Calculated properties

B2GP-PLYP-D3(BJ)//ωB97X-D3(BJ) run on the gas-phase dissociative ionization e⁻ + SnH2(AsH3) → SnH(AsH3)⁺ + H + 2 e⁻ (remark: not checked against measurements) finished: thermochemical threshold energy at 0 K = 8.96 eV
CCSD(T)//ωB97X-D3(BJ) run on the gas-phase dissociative ionization e⁻ + NbOCl2 → NbCl2⁺ + O + 2 e⁻ (remark: not checked against measurements; some of this molecule's thresholds have a large triples correction) finished: thermochemical threshold energy at 0 K = 15.58 eV
r2SCAN-D4//ωB97X-D3(BJ) run on gas-phase dissociative electron attachment e⁻ + Al(MeCp)Me2 → Al(MeCp)Me⁻ (rearranged) + CH3 (remark: not checked against measurements) finished: thermochemical threshold energy at 0 K = 2.20 eV
ωB97M-V//ωB97X-D3(BJ) run on CH2C + H⁻ channel of DEA to gaseous C2H3, parent molecule: vinyl radical (remark: not checked against measurements) finished: thermochemical threshold energy at 0 K = 2.48 eV